Calculated properties

Ga2Ge2O7 [No. 12], free holes by HSE06 + spin-orbit coupling -> highest power factor over relaxation time (300 K) 24 ×10¹⁰ W/(m K² s), highest power factor over relaxation time (600 K) 37 ×10¹⁰ W/(m K² s), highest power factor over relaxation time (900 K) 36 ×10¹⁰ W/(m K² s)
Cs2Al2O9As2 [No. 2], free holes by HSE06 + spin-orbit coupling (remark: The holes are so heavy that they may hop rather than move in bands, which the calculation assumes) -> highest power factor over relaxation time (300 K) 6.1 ×10¹⁰ W/(m K² s), highest power factor over relaxation time (600 K) 7.0 ×10¹⁰ W/(m K² s), highest power factor over relaxation time (900 K) 7.1 ×10¹⁰ W/(m K² s)
alpha-bismuth triborate [No. 5], electron transport by HSE06 + spin-orbit coupling -> highest power factor over relaxation time (300 K) 4.1 ×10¹⁰ W/(m K² s), highest power factor over relaxation time (600 K) 11 ×10¹⁰ W/(m K² s), highest power factor over relaxation time (900 K) 15 ×10¹⁰ W/(m K² s)
strontium niobium oxynitride [No. 46], free holes by r2SCAN + spin-orbit coupling (remark: The undoped crystal's own electrons and holes change the coefficient by 10 μV/K or more up to 10¹⁹ per cm³ at 900 K, and the second set's often at heavier doping and lower temperature too. Those values hang on the gap, and on giving electrons and holes the same relaxation time. r2SCAN usually makes a gap too narrow. HSE06 gives these bands a gap of 1.37 eV) -> highest power factor over relaxation time (300 K) 19 ×10¹⁰ W/(m K² s), highest power factor over relaxation time (600 K) 36 ×10¹⁰ W/(m K² s), highest power factor over relaxation time (900 K) 51 ×10¹⁰ W/(m K² s)
Zr2MgO5 [No. 63], free holes by r2SCAN + spin-orbit coupling -> highest power factor over relaxation time (300 K) 19 ×10¹⁰ W/(m K² s), highest power factor over relaxation time (600 K) 37 ×10¹⁰ W/(m K² s), highest power factor over relaxation time (900 K) 44 ×10¹⁰ W/(m K² s)
GaAg2BSe4 [No. 82], electron transport by HSE06 + spin-orbit coupling -> highest power factor over relaxation time (300 K) 1.5 ×10¹⁰ W/(m K² s), highest power factor over relaxation time (600 K) 4.0 ×10¹⁰ W/(m K² s), highest power factor over relaxation time (900 K) 7.3 ×10¹⁰ W/(m K² s)
palladium sulfate [No. 15], free holes by r2SCAN + spin-orbit coupling (remark: The undoped crystal's own electrons and holes change the coefficient by 10 μV/K or more up to 10¹⁸ per cm³ at 900 K, and the second set's often at heavier doping and lower temperature too. Those values hang on the gap, and on giving electrons and holes the same relaxation time. r2SCAN usually makes a gap too narrow. HSE06 gives these bands a gap of 3.15 eV; The holes are so heavy that they may hop rather than move in bands, which the calculation assumes) -> highest power factor over relaxation time (300 K) 15 ×10¹⁰ W/(m K² s), highest power factor over relaxation time (600 K) 16 ×10¹⁰ W/(m K² s), highest power factor over relaxation time (900 K) 15 ×10¹⁰ W/(m K² s)
LiMo2O9As [No. 59], electron transport by r2SCAN + spin-orbit coupling -> highest power factor over relaxation time (300 K) 12 ×10¹⁰ W/(m K² s), highest power factor over relaxation time (600 K) 24 ×10¹⁰ W/(m K² s), highest power factor over relaxation time (900 K) 32 ×10¹⁰ W/(m K² s)